Computed values

Ag-doped Σ5 (310)[001] symmetric tilt grain boundary in bcc W, sitting substitutionally on W positions, solute excess counted as 3.15 solute atoms per nm² | PBEsol with spin–orbit coupling + Landauer transport (remark: the same calculation in r2SCAN missed its lab check on pure metals' clean boundaries; may not be converged) | solute-induced increase in specific grain boundary resistance: 0.47 fΩ m² | areal resistance: 1.71 fΩ m² | mean electron reflectance: 58.0 % | conductance per area from the Landauer formula: 0.3388 ×10¹⁵ S/m²
Ni at the Σ19 (331)[1-10] symmetric tilt grain boundary in fcc Cu, substituting for Cu, 3.59 solute atoms per nm² | LAK + Landauer transport (remark: the same calculation in r2SCAN missed its lab check on pure metals' clean boundaries; the solute hardly binds there; the solute's site lies off the boundary plane; may not be converged) | solute-induced increase in specific grain boundary resistance: 0.029 fΩ m² | areal resistance: 0.293 fΩ m² | mean electron reflectance: 25.3 % | conductance per area from the Landauer formula: 0.8624 ×10¹⁵ S/m²
H at the Σ7 (321)[-111] symmetric tilt grain boundary in fcc Ir, interstitial, 1.21 solute atoms per nm² | PBEsol + Landauer transport (remark: the same calculation in r2SCAN missed its lab check on pure metals' clean boundaries; may not be converged) | solute-induced increase in specific grain boundary resistance: -0.029 fΩ m² | areal resistance: 0.695 fΩ m² | mean electron reflectance: 58.4 % | conductance per area from the Landauer formula: 0.8399 ×10¹⁵ S/m²
Ni substituted for Cu at the (211) twin boundary of the θ phase CuAl2, 2.71 at/nm² of solute | r2SCAN + Landauer transport (remark: this method missed its lab check on pure metals' clean boundaries; may include another fault beside the boundary; may not be converged) | solute-induced increase in specific grain boundary resistance: 0.029 fΩ m² | areal resistance: 0.943 fΩ m² | mean electron reflectance: 47.3 % | conductance per area from the Landauer formula: 0.5016 ×10¹⁵ S/m²
ruthenium at the symmetric [1-10] tilt boundary Σ3 (112) of fcc rhodium, sitting substitutionally on Rh positions, solute excess counted as 1.41 solute atoms per nm² | PBEsol + Landauer transport (remark: the same calculation in r2SCAN missed its lab check on pure metals' clean boundaries; the solute hardly binds there; the solute's site lies off the boundary plane; may not be converged) | solute-induced increase in specific grain boundary resistance: 0.012 fΩ m² | areal resistance: 0.397 fΩ m² | mean electron reflectance: 47.7 % | conductance per area from the Landauer formula: 1.200 ×10¹⁵ S/m²
Mo on the Sc site at the Σ5 (310)[001] symmetric tilt grain boundary of L1_2 Al3Sc, 1.89 at/nm² of solute | r2SCAN + Landauer transport (remark: this method missed its lab check on pure metals' clean boundaries; may not be converged) | solute-induced increase in specific grain boundary resistance: 0.2 fΩ m² | areal resistance: 1.99 fΩ m² | mean electron reflectance: 53.5 % | conductance per area from the Landauer formula: 0.2689 ×10¹⁵ S/m²
Ti replacing Si at a (011) twin boundary in NiSi (MnP-type), 3.01 at/nm² of solute | LAK + Landauer transport (remark: the same calculation in r2SCAN missed its lab check on pure metals' clean boundaries; the solute hardly binds there; the solute's site lies off the boundary plane; the solute changed the boundary's structure; may not be converged) | solute-induced increase in specific grain boundary resistance: 0.77 fΩ m² | areal resistance: 2.66 fΩ m² | mean electron reflectance: 59.8 % | conductance per area from the Landauer formula: 0.2250 ×10¹⁵ S/m²
manganese at a Σ7 (321)[-111] symmetrical tilt grain boundary in body-centered cubic molybdenum, sitting substitutionally on Mo positions, solute excess counted as 5.38 solute atoms per nm² | PBEsol + Landauer transport (remark: the same calculation in r2SCAN missed its lab check on pure metals' clean boundaries; the solute changed the boundary's structure; the functionals differ widely on the added resistance; what a magnetic solute adds depends strongly on the functional; the functionals differ on the solute's moment; may not be converged) | solute-induced increase in specific grain boundary resistance: 0.081 fΩ m² | areal resistance: 0.819 fΩ m² | mean electron reflectance: 50.2 % | conductance per area from the Landauer formula: 0.6131 ×10¹⁵ S/m²
fluorite CoSi2 Σ9 (221)[1-10] symmetric tilt grain boundary with Al replacing Si, 2.36 at/nm² of solute | LAK + Landauer transport (remark: the same calculation in r2SCAN missed its lab check on pure metals' clean boundaries; may not be converged) | solute-induced increase in specific grain boundary resistance: -0.23 fΩ m² | areal resistance: 1.82 fΩ m² | mean electron reflectance: 59.5 % | conductance per area from the Landauer formula: 0.3267 ×10¹⁵ S/m²
F at the Σ5 (310)[001] symmetric tilt grain boundary in fcc Al, substituting for Al, 0.99 solute atoms per nm² | r2SCAN + Landauer transport (remark: this method missed its lab check on pure metals' clean boundaries; may not be converged) | solute-induced increase in specific grain boundary resistance: 0.073 fΩ m² | areal resistance: 0.419 fΩ m² | mean electron reflectance: 37.5 % | conductance per area from the Landauer formula: 0.8967 ×10¹⁵ S/m²
Mg substituting for Al at the Σ3 (111)[1-10] symmetric tilt grain boundary in CsCl-type NiAl, 1.76 solute atoms per nm² | LAK + Landauer transport (remark: the same calculation in r2SCAN missed its lab check on pure metals' clean boundaries; may not be converged) | solute-induced increase in specific grain boundary resistance: 0.124 fΩ m² | areal resistance: 0.842 fΩ m² | mean electron reflectance: 47.6 % | conductance per area from the Landauer formula: 0.5654 ×10¹⁵ S/m²
Cl-decorated (20-21)[1-210] symmetric tilt grain boundary in hcp Ru, sitting substitutionally on Ru positions, solute excess counted as 4.18 solute atoms per nm² | LAK + Landauer transport (remark: the same calculation in r2SCAN missed its lab check on pure metals' clean boundaries; the solute changed the boundary's structure; may not be converged) | solute-induced increase in specific grain boundary resistance: 0.243 fΩ m² | areal resistance: 0.709 fΩ m² | mean electron reflectance: 51.6 % | conductance per area from the Landauer formula: 0.7275 ×10¹⁵ S/m²
symmetric Σ9 (221)[1-10] tilt boundary with W-for-Al substitution in RuAl (CsCl prototype), 1.25 at/nm² of solute | LAK + Landauer transport (remark: the same calculation in r2SCAN missed its lab check on pure metals' clean boundaries; the solute hardly binds there; the solute's site lies off the boundary plane; may not be converged) | solute-induced increase in specific grain boundary resistance: 0.119 fΩ m² | areal resistance: 1.02 fΩ m² | mean electron reflectance: 58.4 % | conductance per area from the Landauer formula: 0.5725 ×10¹⁵ S/m²